{"formula": "Ge7Si9", "sg": "P1, no. 1", "xc": "r2SCAN shifted to the HSE06 gap", "refractive index at 589 nm for light polarized nearly perpendicular to the ab plane": 4.09, "index of refraction at 589 nm along a principal axis tilted 7° from b": 4.09, "RI at 589 nm (along a)": 4.12}
{"formula": "Zn2ScAsO6", "sg": "C2/c, no. 15", "xc": "r2SCAN shifted to the HSE06 gap", "index of refraction at 589 nm approximately perpendicular to the bc-plane": 1.92, "refractive index n along [010] at λ = 589 nm": 2.00, "refractive index at 589 nm at 3° to the c axis": 2.00}
{"formula": "NiPdGaF6", "sg": "C2/c", "xc": "r2SCAN+U shifted to the HSE06 gap", "refractive index at 589 nm at 31° to the c axis": 1.55, "refractive index n along [010] at λ = 589 nm": 1.57, "n (λ = 589 nm, E at 26° to a)": 1.58}
{"formula": "K4Tl3ScO8", "sg": "R-3m, no. 166", "xc": "r2SCAN shifted to the HSE06 gap", "n⊥c (λ = 589 nm)": 2.21, "RI at 589 nm (along c)": 2.03}
{"formula": "Tl3Sm2TmSe6", "sg": "C2/m, no. 12", "xc": "r2SCAN+rVV10 shifted to the HSE06 gap", "refractive index n along [010] at λ = 589 nm": 2.98, "RI at 589 nm (along a)": 2.98, "refractive index at 589 nm normal to the ab plane": 3.08}
{"formula": "Tl3Ce2USe6", "sg": "C2/m, no. 12", "xc": "r2SCAN+rVV10 shifted to the HSE06 gap", "refractive index n along [010] at λ = 589 nm": 2.60, "RI at 589 nm (along a)": 2.60, "refractive index at 589 nm normal to the ab plane": 2.97}
{"formula": "CuCrP2Se6", "sg": "C2", "xc": "r2SCAN+rVV10 shifted to the HSE06 gap", "refractive index n along [010] at λ = 589 nm": 2.11, "RI at 589 nm (along a)": 2.50, "refractive index at 589 nm normal to the ab plane": 2.54}
{"formula": "C2H6AlCl3Te", "sg": "Pbcm", "xc": "r2SCAN+rVV10 shifted to the HSE06 gap", "RI at 589 nm (along a)": 1.77, "refractive index n along [010] at λ = 589 nm": 1.76, "RI at 589 nm (along c)": 1.80}
{"formula": "Ba3Al10TiO20", "sg": "C2/m, no. 12", "xc": "r2SCAN shifted to the HSE06 gap", "refractive index n along [010] at λ = 589 nm": 1.73, "n (λ = 589 nm, E at 3° to a)": 1.73, "refractive index at 589 nm for light polarized nearly perpendicular to the ab plane": 1.78}
{"formula": "Na3DyEr2S6", "sg": "C2/m, no. 12", "xc": "r2SCAN shifted to the HSE06 gap", "refractive index at 589 nm normal to the ab plane": 2.22, "RI at 589 nm (along a)": 2.36, "refractive index n along [010] at λ = 589 nm": 2.36}
{"formula": "Rb2HgV2O7", "sg": "R-3m, no. 166", "xc": "r2SCAN shifted to the HSE06 gap", "n⊥c (λ = 589 nm)": 1.90, "RI at 589 nm (along c)": 1.82}
{"formula": "Li5NI2", "sg": "Immm, no. 71", "xc": "r2SCAN shifted to the HSE06 gap", "RI at 589 nm (along a)": 2.01, "refractive index n along [010] at λ = 589 nm": 2.05, "RI at 589 nm (along c)": 2.02}
{"formula": "KPb2Cl5", "sg": "P2_1/c, no. 14", "xc": "r2SCAN shifted to the HSE06 gap + SOC", "refractive index n along [010] at λ = 589 nm": 2.13, "refractive index at 589 nm at 25° to the c axis": 2.14, "n (λ = 589 nm, E at 25° to a)": 2.15}
{"formula": "Na2AmCl6", "sg": "P4_2/mnm, no. 136", "xc": "r2SCAN+rVV10 shifted to the HSE06 gap", "n⊥c (λ = 589 nm)": 1.86, "RI at 589 nm (along c)": 2.03}
{"formula": "La4MgTe7", "sg": "Cm, no. 8", "xc": "r2SCAN+rVV10 shifted to the HSE06 gap", "refractive index n along [010] at λ = 589 nm": 3.36, "refractive index at 589 nm at 36° to the c axis": 3.38, "n (λ = 589 nm, E at 20° to a)": 3.54}
{"formula": "Rb2CrVS4", "sg": "C2/c, no. 15", "xc": "r2SCAN+rVV10 shifted to the HSE06 gap", "refractive index at 589 nm at 4° to the c axis": 2.04, "index of refraction at 589 nm approximately perpendicular to the bc-plane": 2.11, "refractive index n along [010] at λ = 589 nm": 3.08}
{"formula": "ZrP2O7", "sg": "Pnnm", "xc": "r2SCAN shifted to the HSE06 gap", "RI at 589 nm (along a)": 1.60, "refractive index n along [010] at λ = 589 nm": 1.61, "RI at 589 nm (along c)": 1.62}
{"formula": "Li2Sn(OH)6·2H2O", "sg": "P21/c", "xc": "r2SCAN shifted to the HSE06 gap", "refractive index n along [010] at λ = 589 nm": 1.56, "n (λ = 589 nm, E at 29° to a)": 1.56, "refractive index at 589 nm at 47° to the c axis": 1.57}
{"formula": "CaZrO3", "sg": "P4/mbm, no. 127", "experimental value": "CaZrO3 (orthorhombic perovskite, Pnma): refractive index = 2.05 (at 589 nm, least principal value), refractive index = 2.06 (at 589 nm, greatest principal value)", "xc": "r2SCAN shifted to the HSE06 gap", "n⊥c (λ = 589 nm)": 2.02, "RI at 589 nm (along c)": 2.03}
{"formula": "Mg2UMoO6", "sg": "R3, no. 146", "xc": "r2SCAN+U shifted to the HSE06 gap", "n⊥c (λ = 589 nm)": 2.35, "RI at 589 nm (along c)": 2.39}
{"formula": "KCrSnSe4", "sg": "Pm, no. 6", "xc": "r2SCAN+rVV10 shifted to the HSE06 gap", "refractive index at 589 nm normal to the ab plane": 2.69, "refractive index n along [010] at λ = 589 nm": 3.17, "RI at 589 nm (along a)": 3.19}
{"formula": "Cs2SrCu2H6", "sg": "R-3m, no. 166", "xc": "r2SCAN shifted to the HSE06 gap", "n⊥c (λ = 589 nm)": 2.00, "RI at 589 nm (along c)": 1.97}
{"formula": "Li2Mn5O10", "sg": "P-1", "xc": "r2SCAN+U shifted to the HSE06 gap", "refractive index at 589 nm at 35° to the c axis": 2.54, "index of refraction at 589 nm along a principal axis tilted 39° from b": 3.06, "n (λ = 589 nm, E at 39° to a)": 5.48}
{"formula": "C15H14O2", "sg": "P-1, no. 2", "xc": "r2SCAN+rVV10 shifted to the HSE06 gap", "n(589 nm, E nearly ⊥ ac)": 1.62, "n (λ = 589 nm, E at 32° to a)": 1.95, "refractive index at 589 nm at 34° to the c axis": 2.10}
{"formula": "Bi6FeNb3O18", "sg": "P1, no. 1", "xc": "r2SCAN+U shifted to the HSE06 gap", "refractive index at 589 nm at 24° to the c axis": 2.40, "index of refraction at 589 nm along a principal axis tilted 20° from b": 2.42, "n (λ = 589 nm, E at 9° to a)": 2.46}
{"formula": "Li2USn3Se6", "sg": "C2/m, no. 12", "xc": "r2SCAN+rVV10 shifted to the HSE06 gap", "refractive index n along [010] at λ = 589 nm": 3.41, "n (λ = 589 nm, E at 28° to a)": 3.54, "refractive index at 589 nm at 46° to the c axis": 3.70}
{"formula": "C9H6CoN6O2", "sg": "C2/m", "xc": "r2SCAN+rVV10 shifted to the HSE06 gap", "index of refraction at 589 nm approximately perpendicular to the bc-plane": 1.78, "refractive index n along [010] at λ = 589 nm": 1.87, "refractive index at 589 nm at 10° to the c axis": 2.01}
{"formula": "LaAgP2Se6", "sg": "P-31c, no. 163", "xc": "r2SCAN+rVV10 shifted to the HSE06 gap", "n⊥c (λ = 589 nm)": 2.96, "RI at 589 nm (along c)": 2.61}
{"formula": "ErTmAg2S4", "sg": "P2/m, no. 10", "xc": "r2SCAN+rVV10 shifted to the HSE06 gap", "refractive index at 589 nm normal to the ab plane": 2.62, "refractive index n along [010] at λ = 589 nm": 2.75, "RI at 589 nm (along a)": 2.75}
{"formula": "TlMnCrI6", "sg": "P312, no. 149", "xc": "r2SCAN+U+rVV10 shifted to the HSE06 gap", "n⊥c (λ = 589 nm)": 2.58, "RI at 589 nm (along c)": 2.49}
{"formula": "Na2OsO5", "sg": "Cc", "xc": "r2SCAN shifted to the HSE06 gap", "RI at 589 nm (along c)": 2.09, "refractive index at 589 nm normal to the bc plane": 2.33, "refractive index n along [010] at λ = 589 nm": 2.35}
{"formula": "KLaSiSe4", "sg": "P21", "xc": "r2SCAN+rVV10 shifted to the HSE06 gap", "refractive index at 589 nm for light polarized nearly perpendicular to the ab plane": 2.39, "refractive index n along [010] at λ = 589 nm": 2.47, "n (λ = 589 nm, E at 6° to a)": 2.51}